Simulation summary

With PBEsol on HSE06 geometries, we obtain for the B-F pair (B_Si–Fᵢ) in quartz (silicon dioxide) (P3₂21, No. 154) (spin-1/2 center with charge -1 and roughly C1 symmetry) an integrated spin density summed over all B sites of 0.00 electrons, an integrated spin density summed over all F sites of 0.01 electrons, an integrated spin density summed over all O sites of 1.00 electrons and an integrated spin density summed over all Si sites of -0.01 electrons.